compound & symmetry & method & density [g/cm³] & energy above competing phases [meV/atom] & states at Fermi level [per eV per atom] \\
\hline
NdNiB & P4/nmm & r²SCAN+rVV10 & 6.94 & 47 & 0.55 \\